| compound | space group | case | functional | N(E) within ~0.2 eV of E_F [states/eV per atom] | ⟨v_F⟩ [10⁵ m/s] | spin polarisation near the Fermi level [%] | Voigt–Reuss–Hill shear modulus [GPa] | modulus of elasticity (Hill average) [GPa] | C11 [GPa] |
|---|---|---|---|---|---|---|---|---|---|
| MgMnRh2 | Fm-3m | on the lattice of MgTaRh2 | r2SCAN | 0.867 | 3.501 | 49.90 | 55.52 | 142.2 | 154.4 |